Calculated properties

CuFe$_2$MoPt$_4$ (P4/mmm, #123), biaxial ε$_∥$ = +1.5%, (001) plane | r²SCAN | density of states within about 0.2 eV of the Fermi level: 0.573 states/eV per atom | spin polarisation near the Fermi level: -24.42 % | largest spin moment on one atom: 3.296 μB | energy relative to the unstrained cell: 6.113 meV/atom | mean in-plane stress, positive in tension: 4.488 GPa